Formula  Symmetry  Case  Method  Remark  Total magnetic moment per atom [μB per atom]  experiment
CCrNZr  R3m, rhombohedral  -  rSCAN  not the ground state  0.68  -
CoSe₂  Pnnm, orthorhombic  keeping the CoTe₂ lattice  DFT-LDA  -  0.15  -
rhombohedral BiFeO₃  R3c, rhombohedral  -  vdW-DF-cx  -  0.00  BiFeO3 (perovskite): saturation moment per atom = 0.01 μB (in a saturating field, 5 K, weak ferromagnetism of canted antiferromagnet, epitaxial film, SQUID magnetometry)
Br₄MgV  P2/m, monoclinic  -  rVV10  -  0.50  -
BaCo₂Sn₂  I4/mmm, tetragonal  -  r²SCAN+rVV10  -  0.59  -
HfMo3S5Te3  P3m1  -  HSE06+D3(BJ)  -  0.07  -
F₆NaRu  R3̄, rhombohedral  (0001) plane strained biaxially by +1%  GGA-PBEsol  doubtful: it relaxed to a cell whose proportions differ from the given one's by over 8%  0.38  -
Mg2NiAu  Fm-3m  on the lattice of Mg2NiCu  vdW-DF2  -  0.00  -
Mn6Al2GaSi3  Immm  -  optB88-vdW  -  0.96  -
Br₆Cs₂Ru  Fm3̄m, cubic  -  GGA-PBEsol  -  0.22  -
GaGdO₃  C2/m, monoclinic  -  r²SCAN  -  1.40  -
MoTe₄V  P6̄m2, hexagonal  -  rVV10  -  0.16  -
Cu₂I₄Mn  I4̄2m, tetragonal  keeping the Cu₂CoI₄ lattice  TASK  -  0.00  -
Co₂Si  Fm3̄m, cubic  (001) plane strained biaxially by -1%  DFT-LDA  -  0.11  -
CrCu3Te2Se2  Cmm2  -  optB88-vdW  -  0.13  -
Ni2AuAg  Fm-3m  on the lattice of Ni2AuSn  HSE  -  0.40  -
CaF₆FeIn  P3m1, trigonal  -  r²SCAN+rVV10  -  0.56  -
FePtPdCu  F222  -  optPBE-vdW  -  0.95  -
theta-MnN  -  [110] axis strained uniaxially by -3%  GGA-PBEsol  -  0.00  -
CrO  P4₂/mmc, tetragonal  -  r²SCAN  not the ground state  1.70  -
ZnNi2Cu3  P6/mmm  on the lattice of MgNi2Cu3  r²SCAN  -  0.00  -
As₂EuNiV  I4̄m2, tetragonal  -  PBEsol+U  -  1.60  -
AgBiCr₂F₈  I422, tetragonal  -  r²SCAN  -  0.67  -
RbCrS2  R3m  +2% biaxial strain in the (10-10) plane  HSE  -  0.75  -